Computed values

Q: What does r²SCAN with spin–orbit coupling give for AgScCr2O8·2H2O [P-1]?
A: The valence spin splitting is 0.00 meV, the valence spin splitting coefficient α is 0.00 eV Å, the conduction spin splitting is 0.00 meV and the conduction spin splitting coefficient α is 0.00 eV Å.

Task: estimate the r²SCAN+rVV10 result for n = 2 Ruddlesden–Popper Ba3Hf2S7.
Answer: shear modulus 37.0 GPa, Young's modulus 94.3 GPa, Poisson ratio 0.27, density 5.26 g/cm³, hydrostatic bulk modulus 69.5 GPa and universal anisotropy index 0.54